Computed values

At the r²SCAN+rVV10//rev-vdW-DF2 level, the splitting of surface-bound CH2CHC into surface-bound CHCHC and one hydrogen adatom on the nickel/silicon-terminated (010) face of NiSi (b the shortest axis, c the longest) (remark: not checked against measurements) shows a reaction energy (each species adsorbed separately) of 0.08 eV. At the rev-vdW-DF2 level, the sublimation In2(C2H6NO)2(Me)4(s) → In2(C2H6NO)2(Me)4(g) (C2H6NO has SMILES CN(C)[O-]) (hypothetical molecular crystal, P21/c, primitive cell containing 2 f.u., structure prototype: the Ga analog) (remark: this method missed its lab check on differences between like compounds; the real compound may be bridged, and far less volatile; this functional's sublimation energies depend on the pseudopotentials) shows a static sublimation energy (no vibrations) of 108.5 kJ/mol, a sublimation enthalpy at 298 K of 103.6 kJ/mol, an energy to separate the crystal into unrelaxed molecules of 112.4 kJ/mol and an energy change of a free molecule on relaxing from its shape in the crystal of -3.9 kJ/mol. At the r²SCAN on r²SCAN+rVV10 geometries level, a surface O atom (bonded to 2 H and Al; 0.1 Å below the adsorbate-free surface's top heavy atom) beside intact adsorbed MoF6 on am-Al2O3 with a surface OH concentration of 7.2 per nm² (adsorbed at an areal density of 0.90/nm²) (remark: one small patch, and a learned potential made the glass; the surface is metastable, as it has a lower form; includes a rearrangement of the slab; at best metastable, as a reacted form is lower; a bond of the surface opens) shows a Bader charge of O (ground state) of -1.33 e and a Bader charge of O (with the core hole, counting its charge) of -0.99 e. At the r²SCAN ΔSCF on HSE06 geometries level, an In atom (bonded to 4 As at 2.61 to 2.63 Å; 9.3 Å into the In0.5Ga0.5As from the interface) in a stack of Al2O3 on the cation-terminated (001) face of In0.5Ga0.5As (remark: atoms' shifts narrowly missed their lab check; one small model of the interface; the alloy is an ordered stand-in) shows a core-level In 3d binding-energy shift (relative to the mean line inside the In0.5Ga0.5As) of -0.01 eV. At the r2SCAN level, the (C_O + N_O) complex in hafnium zirconium oxide (HfZrO4) (space group Pc) (ordered alloy, ground-state structure in each charge state) (remark: not checked against measurements) shows a transition level above valence band (+1/0) of 2.79 eV, a pressure coefficient of the transition level's height above the valence band (+1/0) of -14 meV/GPa and a pressure coefficient of the transition level's depth below the conduction band (+1/0) of 27 meV/GPa. At the r²SCAN+rVV10 level, the removal of one surface atom as MoF6(g) on bare Mo(100) following fluorine adsorption, 15.2 × 10¹⁴ cm⁻² F added (surface unit cell of 0.79 nm²) (remark: not checked against measurements; an upper bound; r2SCAN+rVV10's magnetism here may be an artefact) shows a removal energy (at the easiest site found, with any ligands taken from the surface) of 5.71 eV. At the r²SCAN with spin–orbit coupling + Boltzmann transport with a constant relaxation time level, LuIr2 (space group Fd-3m) (r2SCAN structure) (remark: the same calculation in r2SCAN missed its lab check on Hall coefficients for a constant mean free path; the mean Hall coefficient's sign depends on the scattering that is assumed) shows an ordinary weak-field Hall coefficient at 295 K (negative if electron-like) of -10.6 ×10⁻¹⁰ m³/C. According to r²SCAN+rVV10//rev-vdW-DF2, dissociation of adsorbed C2H4 into 2 adsorbed CH2 on the Al/Sc-terminated Al3Sc(111) surface (remark: the same calculation in rev-vdW-DF2 missed its lab check) has an activation barrier from the adsorbed reactant of 1.42 eV and an energy of the transition state relative to the gas-phase reactant of 0.27 eV.